Computed values

Formula; Space group; System; Method; Remark; Result
Na2SnBr4; No. 65; Pb replacing Sn (Pb_Sn), 1 in 4; r²SCAN+rVV10; -; "theoretical widest DOS gap near the Fermi level E_F 2.924 eV; theoretical ε(lowest unoccupied) − ε(highest occupied) 2.924 eV"
D022 VAl3; I4/mmm; Ir substituting for V, 1 in 9; r²SCAN+SOC; -; energy of substitution -0.10 eV
W2MoSe2Te4; P3m1; neutral W vacancy (next to 6 Se), 36-atom cell, from the pure elements; MACE-MPA-0 (machine-learned potential); doubtful: it includes the strain energy of another functional's geometry; formation enthalpy 2.51 eV
Hf3Ge2; No. 127; Ir replacing Ge (Ir_Ge), 1 in 12; rev-vdW-DF2; -; DOS within ~0.4 eV of E_F 0.666 states/eV per atom
Sr5Ga2Sn; Fmmm; neutral Sn vacancy, 32-atom cell; DFT (r2SCAN); -; "mean radial displacement of the defect's first coordination shell (positive outward) 0.087 angstrom; displacement d_max of the most displaced host atom 0.164 angstrom"
lithium oxide; No. 136; (001) slab, 18.4 Å film; optB88-vdW; -; theoretical lowest direct bandgap 3.266 eV
HfBi2; No. 129; -; BLYP; doubtful; DOS within ~0.4 eV of E_F 0.371 states/eV per atom
1T-NbS2; P-3m1; -; OFR2; -; DOS within ~0.4 eV of E_F 0.535 states/eV per atom
Ca3Y3P3Te2S; No. 8; -; DFT (r2SCAN); -; "polycrystalline transverse sound velocity 3.225 km s⁻¹; elastic Debye temperature θ_D 358.1 K"
In2S2Se; No. 166; -; DFT-PBEsol; -; electron effective mass 0.23 m_0
Be2Hf; No. 191; (11-20) slab, 9.4 Å film; DFT-PBEsol; -; electron work function 4.30 eV
Pd6Ge2As; No. 157; Al replacing Ge (Al_Ge), 1 in 12; DFT-PBEsol; -; energy of substitution -0.90 eV
NbRh2Al3; No. 123; (110) slab, 4.2 Å film; DFT (r2SCAN); -; DOS within ~0.2 eV of E_F 0.414 states/eV per atom
Ti4MnCu; No. 123; Zr replacing Ti (Zr_Ti) (13-fold site), 1 in 16; DFT (r2SCAN); -; "a 2.995 angstrom; unit-cell edge length c 10.05 angstrom; average distance from the impurity site to the 13 nearest atoms 2.852 angstrom; relative change in mean atomic volume 1.592 %"
Rh5NiS8; No. 119; -; hybrid DFT (HSE06); -; DOS within ~0.4 eV of E_F 0.404 states/eV per atom
Ni2CuSb; -; (110) film, about 10 Å thick, with Zn for the outermost Cu; DFT (r2SCAN); -; DOS within ~0.2 eV of E_F 0.554 states/eV per atom
Li5CuO4; No. 12; neutral vacant Cu site (Va_Cu), 40-atom cell; r²SCAN-L; -; "total spin magnetic moment of the cell 3 Bohr magnetons; maximum spin magnetic moment on a single atom 0.542 Bohr magnetons"
AuInBi; No. 156; (11-20) slab, 7.0 Å film; DFT-PBEsol; -; E_surf 0.60 J/m^2
NiAuSnSb; P3m1; (11-20) surface, 6.2 Å film; HISS+SOC; -; electron work function 4.76 eV
ScRhGe; Pnma; (010) surface, 6.2 Å film; DFT (r2SCAN); -; "mean nearest-neighbour distance 2.552 angstrom; extent of the slab's atomic coordinates along the surface normal 4.339 angstrom; shortest nearest-neighbor distance 2.458 angstrom"
Rb2KRhF6; No. 225; (110) slab, 12.6 Å film; hybrid DFT (HSE06); -; valence band maximum below the vacuum level 5.96 eV
Pb2As3O6Br; No. 11; -; hybrid DFT (HSE06); -; "a 8.452 angstrom; b-axis lattice constant 5.381 angstrom; unit-cell edge length c 10.88 angstrom"
Cu2Si; No. 129; -; hybrid DFT (HSE06); -; DOS within ~0.4 eV of E_F 0.244 states/eV per atom
Ta4NbCN4; No. 156; neutral vacant Ta site (Va_Ta) (site 2 of 4), 40-atom cell, from the pure elements; PET-MAD-S 1.6 (machine-learned potential); -; formation enthalpy 2.82 eV